r2SCAN+rVV10 run on vacancy on the O sublattice at the 180° ferroelectric domain wall on (010) in polar orthorhombic (Pca2₁) HfO2, with the tetragonal pattern kept and the polar layers in register, at -1% biaxial strain across the polar axis, charge 0, defect at (0.25, 0.25, 0.25) of the non-polar parent's cell, 4-fold O site, one defect per 53 Å² of wall, wall moving with oxygen staying in its cation tetrahedron (remark: not checked against measurements) finished: activation energy of the single wall step that crosses the defect, taken in the easier direction = 0.164 eV, energy barrier for the DW to step through the point defect, hard direction of motion = 0.267 eV, overall energy barrier for the domain wall to pass the defect, easier direction = 0.284 eV, overall DW propagation barrier across the defect site (harder direction) = 0.284 eV, clean-wall barrier for an equal wall area = 0.213 eV